Simulation summary

## bilayer of α-In2Se3 (fourfold side down) sliding from AbBcA BaAcB to AbBcA CbBaC stacking, site letters run upward through the stack, cations lowercase and anions uppercase
rev-vdW-DF2 results
remark: not checked against measurements; rough, as the gap is nearly or fully closed; a layer's own planes slip at some shifts, so it may keep its form only by symmetry; sensitive to the choice of valence shells; a change to the β form may be easier than sliding
sliding barrier (out of AbBcA CbBaC stacking): 22.80 meV per unit cell
sliding barrier per area (out of AbBcA CbBaC stacking): 1.600 meV/Å²
sliding barrier (out of AbBcA BaAcB stacking): 21.34 meV per unit cell